clean (111) surface of iridium, O atom (in C5H7O2; bonded to C, and to Ir of the surface; O-C 1.25 Å, O-surface Ir 2.14 Å) of the adsorbed product of the step Cu(acac)2 → Cu(acac)* + acac*, θ = 0.98 nm⁻² by RPBE ΔSCF on r2SCAN+rVV10 geometries (remark: not checked against measurements; the product may have lower forms) -> core-level O 1s binding-energy shift (relative to O bonded to 2 H in gaseous H2O, after adding the adsorbate-free surface's work function) -3.31 eV